| Crystal | Symmetry | Method | Remark | Highest-frequency Γ mode without LO–TO splitting [cm-1] |
|---|---|---|---|---|
| CdHg4SeTe4 | Imm2, No. 44 | PBEsol | without LO-TO splitting | 153 |